DFT results

According to r2SCAN meta-GGA, Ba3Ge4 (space group Cmmm) (-1.5% biaxial strain in the (001) plane, other dimensions held) has a mean nearest-neighbour (NN) spacing of 2.903 Å, a d_min(Ba–first shell) of 3.260 Å and a longest Ba bond length in the first coordination shell of 3.881 Å. According to r2SCAN meta-GGA, Mo2VSi2 (space group P4/mbm) (+2.4% biaxial strain in the (001) plane, other dimensions held) has a mean nearest-neighbour (NN) spacing of 2.525 Å, a d_min(V–first shell) of 2.577 Å and a longest V bond length in the first coordination shell of 2.577 Å. According to r2SCAN meta-GGA, RuAu7 (space group Fm-3m) (on the lattice of RuIr7) has a mean nearest-neighbour (NN) spacing of 2.718 Å and an average Au-site bond length (12 nearest neighbors) of 2.718 Å. According to r2SCAN meta-GGA, CoNi2InSb (space group P3m1) (on the lattice of PdNi2InSb) has a mean nearest-neighbour (NN) spacing of 2.521 Å and an average Co-site bond length (11 nearest neighbors) of 2.724 Å. At the GGA-PBEsol level, Cr4InTe8 (space group F-43m) (spins up-up-down-down) shows a mean nearest-neighbour (NN) spacing of 2.695 Å. At the r2SCAN+rVV10 level, TiVPt2Se8 (space group P2/m) (on the lattice of ZrVPt2Se8) shows a mean nearest-neighbour (NN) spacing of 2.532 Å and an average Ti-site bond length (6 nearest neighbors) of 2.574 Å. According to GGA-PBEsol, NiTi (space group P31m) (+2% uniaxial strain along [0001], other dimensions held) has a mean nearest-neighbour (NN) spacing of 2.461 Å, a d_min(Ni–first shell) of 2.406 Å and a longest Ni bond length in the first coordination shell of 2.986 Å. According to r2SCAN meta-GGA, an ultrathin sheet of ScSbSe3 (-0.8% biaxial strain in its plane) has a mean nearest-neighbour (NN) spacing of 2.723 Å, a thickness excluding van der Waals radii of 6.581 Å, a d_min(Sc–first shell) of 2.616 Å and a longest Sc bond length in the first coordination shell of 2.868 Å. At the r2SCAN meta-GGA level, La4Sc3InO12 (space group P-1) (on the lattice of La4InGa3O12) shows a mean nearest-neighbour (NN) spacing of 2.103 Å and an average Sc-site bond length (6 nearest neighbors) of 2.051 Å. At the r2SCAN meta-GGA level, BaIr2Cd5 (space group Immm) (on the lattice of BaIr2In5) shows a mean nearest-neighbour (NN) spacing of 2.808 Å and an average distance from the Cd site to its first coordination shell of 2.738 Å. According to r2SCAN meta-GGA, Mg2PdCu3 (space group R-3m) (on the lattice of Mg2NiCu3) has a mean nearest-neighbour (NN) spacing of 2.571 Å and an average Pd-site bond length (6 nearest neighbors) of 2.455 Å. At the r2SCAN meta-GGA level, PtCu3Al (space group Imm2) (+1.12% shear strain between [001] and [100]) shows a mean nearest-neighbour (NN) spacing of 2.522 Å, a d_min(Al–first shell) of 2.562 Å and a longest Al bond length in the first coordination shell of 2.875 Å.